DFT results

orthorhombic RuSn₄ (space group No. 68)
functional: MVS
near-Fermi-level density of states (DOS, window half-width ≈ 0.2 eV): 0.524 states/eV per atom

tetragonal V₂CoPd (1 1 0) (space group No. 123), slab thickness = 7.4 Å
functional: MS-PBEl
near-Fermi-level density of states (DOS, window half-width ≈ 0.2 eV): 0.993 states/eV per atom

cubic TaTcIrAl (1 1 0) (space group No. 216), slab thickness = 8.7 Å
functional: DFT (LDA)
near-Fermi-level density of states (DOS, window half-width ≈ 0.2 eV): 0.588 states/eV per atom

HfTi2CrC4 (space group C2/m), (010) surface, 7.7 Å film
functional: DFT (r2SCAN)
near-Fermi-level density of states (DOS, window half-width ≈ 0.2 eV): 0.312 states/eV per atom
spin polarization P close to the Fermi level: 19.53 %
maximum local spin moment: 2.025 Bohr magnetons

Ti2Te (space group C2/m), (001) surface, 9.4 Å film
functional: v2-sregTM
remark: doubtful: the average over energy may be far from the value at the Fermi level itself, and can even change the other way
near-Fermi-level density of states (DOS, window half-width ≈ 0.2 eV): 1.125 states/eV per atom

La2Ni3Si2, (001) film, about 12 Å thick (on the ordered crystal's own axes), with Pd for the outermost Ni
functional: DFT (r2SCAN)
near-Fermi-level density of states (DOS, window half-width ≈ 0.2 eV): 0.598 states/eV per atom

rhombohedral TiTaZnC (112̄0) (space group No. 160), slab thickness = 4.6 Å
functional: DFT-PBEsol
near-Fermi-level density of states (DOS, window half-width ≈ 0.2 eV): 0.846 states/eV per atom

tetragonal FePt₂Au (1 1 0) (space group No. 123), slab thickness = 5.9 Å
functional: DFT (LDA)
near-Fermi-level density of states (DOS, window half-width ≈ 0.2 eV): 0.932 states/eV per atom
spin polarization P close to the Fermi level: -34.93 %
maximum local spin moment: 3.079 Bohr magnetons

LaRhPdIn2 (space group P4/nmm), (100) surface, 9.1 Å film
functional: hybrid DFT (HSE06)
near-Fermi-level density of states (DOS, window half-width ≈ 0.2 eV): 0.482 states/eV per atom

tetragonal AgCu₅Zn₄ (1 1 0) (space group No. 123), slab thickness = 4.2 Å
functional: GAM
remark: doubtful: the cells may differ in a second way, such as a distortion that only some of them made, so their differences needn't come from the stated change
near-Fermi-level density of states (DOS, window half-width ≈ 0.2 eV): 0.454 states/eV per atom

tetragonal BaFeCoP₂ (space group No. 119)
functional: LDA (VWN)
near-Fermi-level density of states (DOS, window half-width ≈ 0.2 eV): 0.458 states/eV per atom

orthorhombic Nb₅Sn (1 0 0) (space group No. 65), slab thickness = 9.2 Å
functional: r2SCAN+SOC
near-Fermi-level density of states (DOS, window half-width ≈ 0.2 eV): 0.899 states/eV per atom

CaLaCo4P4 (space group P4/mmm)
functional: r2SCAN+SOC
near-Fermi-level density of states (DOS, window half-width ≈ 0.2 eV): 0.503 states/eV per atom
maximum local spin moment: 0.745 Bohr magnetons
largest absolute orbital contribution to an atom's magnetic moment: 0.020 Bohr magnetons

Zr₃Ta₂C₅, (100)-oriented film, approximately 14 Å thick, {211} in cubic notation
functional: DFT (LDA)
near-Fermi-level density of states (DOS, window half-width ≈ 0.2 eV): 0.419 states/eV per atom

orthorhombic BaPdZn₂ (space group No. 63)
functional: r2SCAN+SOC
near-Fermi-level density of states (DOS, window half-width ≈ 0.2 eV): 0.442 states/eV per atom

monoclinic Hf₂Ta₂C₃ (0 0 1) (space group No. 12), slab thickness = 5.3 Å
functional: r2SCAN+SOC
near-Fermi-level density of states (DOS, window half-width ≈ 0.2 eV): 0.491 states/eV per atom

hexagonal Ti₆PtTe₂ (101̄0) (space group No. 189), slab thickness = 18.7 Å
functional: DFT (r2SCAN)
near-Fermi-level density of states (DOS, window half-width ≈ 0.2 eV): 0.962 states/eV per atom

WSnS4 (space group Cm), sheet, 4 layers
functional: DFT (LDA)
near-Fermi-level density of states (DOS, window half-width ≈ 0.2 eV): 0.345 states/eV per atom

LaYRuCu, (110)-oriented film, thickness ≈ 7 Å, Ni substituted for the outermost Cu
functional: DFT-PBEsol
remark: doubtful
near-Fermi-level density of states (DOS, window half-width ≈ 0.2 eV): 0.642 states/eV per atom

tetragonal MnPd₃Ga₂ (1 1 0) (space group No. 123), slab thickness = 6.6 Å
functional: DFT (r2SCAN)
remark: doubtful
near-Fermi-level density of states (DOS, window half-width ≈ 0.2 eV): 0.398 states/eV per atom

tetragonal LaNi₉In₂ (1 0 0) (space group No. 127), slab thickness = 8.2 Å
functional: DFT (r2SCAN)
near-Fermi-level density of states (DOS, window half-width ≈ 0.2 eV): 0.854 states/eV per atom
spin polarization P close to the Fermi level: -50.90 %
maximum local spin moment: 0.638 Bohr magnetons

orthorhombic Nb₁₁W (0 0 1) (space group No. 71), slab thickness = 9.8 Å
functional: DFT (r2SCAN)
near-Fermi-level density of states (DOS, window half-width ≈ 0.2 eV): 1.093 states/eV per atom

η-AuSn4 (space group Ccce), (010) surface, 11.8 Å film
functional: vdW-DF-C09
remark: doubtful
near-Fermi-level density of states (DOS, window half-width ≈ 0.2 eV): 0.525 states/eV per atom

YSc4 (space group I4/mmm), (110) surface, 4.7 Å film
functional: r2SCAN+SOC
near-Fermi-level density of states (DOS, window half-width ≈ 0.2 eV): 2.979 states/eV per atom

SrCaAg (space group I4mm), (100) surface, 9.5 Å film
functional: EV93
near-Fermi-level density of states (DOS, window half-width ≈ 0.2 eV): 0.851 states/eV per atom

HfNbAg (space group P4/nmm), (100) surface, 8.5 Å film
functional: DFT-PBEsol
near-Fermi-level density of states (DOS, window half-width ≈ 0.2 eV): 0.839 states/eV per atom

monoclinic La₆Co₂N (1 1 0) (space group No. 12), slab thickness = 14.9 Å
functional: hybrid DFT (HSE06)
near-Fermi-level density of states (DOS, window half-width ≈ 0.2 eV): 0.708 states/eV per atom

tetragonal MgRh₄Ge₆ (0 0 1) (space group No. 121), slab thickness = 13.6 Å
functional: rev-vdW-DF2
near-Fermi-level density of states (DOS, window half-width ≈ 0.2 eV): 0.351 states/eV per atom

HfRhPtIn (space group I-4m2), (100) surface, 8.4 Å film
functional: DFT (r2SCAN)
near-Fermi-level density of states (DOS, window half-width ≈ 0.2 eV): 0.567 states/eV per atom

hexagonal MnCuGa (112̄0) (space group No. 187), slab thickness = 6.1 Å
functional: PBEsol+SOC
near-Fermi-level density of states (DOS, window half-width ≈ 0.2 eV): 0.665 states/eV per atom
maximum local spin moment: 3.301 Bohr magnetons
largest absolute orbital contribution to an atom's magnetic moment: 0.010 Bohr magnetons

tetragonal Ti₄RhCo (space group No. 123)
functional: r2SCAN+rVV10
near-Fermi-level density of states (DOS, window half-width ≈ 0.2 eV): 0.628 states/eV per atom
spin polarization P close to the Fermi level: 9.55 %
maximum local spin moment: 1.222 Bohr magnetons

Sc2Pt5Zn (space group Pbam), (100) surface, 8.3 Å film
functional: WC
near-Fermi-level density of states (DOS, window half-width ≈ 0.2 eV): 0.363 states/eV per atom